{"formula": "Si(111) whose top-layer Si atoms each carry one F", "case": "etch step (*Si)3SiF + F(g) → (*Si)2SiF2 + *Si• (F• breaking the Si-Si back bond), periodic surface cell, 1.15 nm² in area", "xc": "r2SCAN+rVV10", "remark": "its electronic state is in doubt", "zero-point correction to the reaction energy (from the separated reactants to the product) [eV]": 0.06}
{"formula": "Cl/Si0.5Ge0.5(100)-(2×1) at a coverage of one Cl on each dimer atom", "case": "etch step (*Ge)SiCl3 → *GeCl + SiCl2(g) (SiCl2 leaving; once the site has reacted with 2 HCl), site: Si, initial bonds (Å): Cl 2.03, Cl 2.03, Cl 2.04, Ge 2.43, bonds broken: 2.03 and 2.43 Å, cell area: 1.22 nm²", "xc": "r2SCAN+rVV10", "remark": "includes the strain of a crowded layer; may include the relief of strain in an etched pit; one random arrangement of the alloy", "zero-point correction to the reaction energy (to the separated products) [eV]": -0.07}